Simulation summary

Crystal & System & Method & Remark & Enthalpy relative to the separated reactants at 298 K [kJ/mol] \\
\hline
the product complex of the gas-phase ligand exchange In(CH3)3 + AlH3 → InH(CH3)2 + AlH2(CH3) & singlet & PW6B95-D3(BJ)//ωB97X-D3(BJ) & not checked against measurements & -147.2 \\
RuHCl3···BH2Cl product complex formed by gas-phase ligand exchange between RuCl4 and BH3 & singlet & PW6B95-D3(BJ)//ωB97X-D3(BJ) & not checked against measurements; a ground state's spin is unsure & -118.4 \\
product complex of the gas-phase protolysis Cu(Me-amd) + HCl → CuCl + HMe-amd & singlet; HMe-amd: N,N'-dimethylacetamidine, Me-amd: N,N'-dimethylacetamidinate & r2SCAN-D4//ωB97X-D3(BJ) & not checked against measurements & -291.4 \\
reactant adduct in the vapor-phase ligand-exchange step SnCl$_2$ + AlH$_3$ → SnHCl + AlH$_2$Cl & spin multiplicity 1 & PBE0-D3(BJ)//ωB97X-D3(BJ) & not checked against measurements & -30.0 \\
the reactant complex of the gas-phase protolysis Rh(C2H4)2Cp + HCl → Rh(C2H4)2Cl + CpH & singlet & r2SCAN-D4//ωB97X-D3(BJ) & not checked against measurements & -32.5 \\
gas-phase complex formed between HfI$_4$ and B(OH)(OSiH$_3$)$_2$ before they react to yield Hf(OB(OSiH$_3$)$_2$)I3 and HI & singlet; second reactant: a molecular model of boron's hydroxyl; surface modeled: silica & r2SCAN-D4//ωB97X-D3(BJ) & not checked against measurements & -39.6 \\
reactant adduct in the vapor-phase ligand-exchange step WO$_2$Cl$_2$ + Al(CH$_3$)$_3$ → WO$_2$(CH$_3$)Cl + Al(CH$_3$)$_2$Cl & spin multiplicity 1 & PW6B95-D3(BJ)//ωB97X-D3(BJ) & not checked against measurements & -65.6 \\
reactant complex of the gas-phase ligand exchange Rh(C2H4)2(acac) + AlH3 → RhH(C2H4)2 + AlH2(acac) & singlet; acac: acetylacetonate & ωB97M-V//ωB97X-D3(BJ) & not checked against measurements & -76.1 \\
reactant complex of the gas-phase addition Ta((CH3)3CN)(N(CH3)2)3 + N2H4 → Ta((CH3)3CNH)(N(CH3)2)3(NH2NH) & spin multiplicity 1 & PW6B95-D3(BJ)//ωB97X-D3(BJ) & not checked against measurements & -36.1 \\
the product complex of the gas-phase ligand exchange CoCl2 + Al(CH3)3 → Co(CH3)Cl + Al(CH3)2Cl & quartet & r2SCAN-D4//ωB97X-D3(BJ) & not checked against measurements & -157.4 \\
product complex for the gas-phase ligand-exchange reaction AlF$_3$ + Al(CH$_3$)$_3$ → Al(CH$_3$)F$_2$ + Al(CH$_3$)$_2$F & spin multiplicity 1 & ωB97M-V//ωB97X-D3(BJ) & not checked against measurements & -228.8 \\
the reactant complex of the gas-phase reaction MoOF4 + cyclo[OSiH2OSiH2OSiH2] → MoO(OSiH2OSiH2OSiH2F)F3 & singlet; second reactant: a molecular model of a siloxane ring of three Si; surface modeled: silica & PBE0-D3(BJ)//ωB97X-D3(BJ) & not checked against measurements & -48.1 \\